Calculated properties

LAK on r2SCAN geometries run on amorphous InGaZnO4 of low density (4.75 g/cm³), O atom (neighbours Ga at 1.82 Å (which has 3 O), Ga at 1.88 Å (4 O), In at 2.21 Å (5 O); 2.78 Å from the defect) at an O vacancy (charge +1; the missing O was bonded to 2 In and 1 Ga; nearest metals Ga at 1.9 Å, In at 2.0 Å, In at 2.5 Å, Ga at 3.3 Å and In at 3.7 Å) (remark: a learned potential made the glass; this form is never the stable one in HSE06) finished: net s spin on the atom (in its PAW sphere) = 0.005 electrons, net p spin on the atom (in its PAW sphere) = 0.064 electrons